First-principles data

Q: What does RPBE//rev-vdW-DF2 give for the reaction CO* → C* + O* on Al/Ni-terminated NiAl(110) precovered with 4.3 CO per nm² (0.94 nm² surface supercell)?
A: The forward barrier Ea,fwd, referenced to the adsorbed reactant is 2.07 eV, the reverse activation barrier from the separately adsorbed products is 1.94 eV, the ETS relative to the gas-phase reactant is 1.27 eV and the difference in gas-referenced transition-state energy between the covered and clean surfaces (covered − clean) is 0.16 eV.